pristine (111) facet of Cu, ordered monolayer of the phosphonic acid C12H27O3P (R-PO(OH)2 → RPO3* + H2, R = dodecyl), Γ = 3.64 molecules nm⁻², 1/cell by BEEF-vdW on rev-vdW-DF2 geometries (remark: not checked against measurements) => reaction energy per molecule relative to the uncoated surface and gas-phase molecules (negative = favorable) -0.62 eV, work function of the bare surface 4.99 eV
alpha-phase Al2O3 with a clean exposed (0001) plane, ordered monolayer of the phosphonic acid C6H6F9O3P (R-PO(OH)2 → RPO3H* + H*, R = 1H,1H,2H,2H-perfluorohexyl, H* on a surface anion), Γ = 2.56 molecules nm⁻², 1/cell by BEEF-vdW on rev-vdW-DF2 geometries (remark: not checked against measurements; protons moved, so the layer isn't quite the equation's product; includes a rearrangement of the surface) => reaction energy per molecule relative to the uncoated surface and gas-phase molecules (negative = favorable) -4.34 eV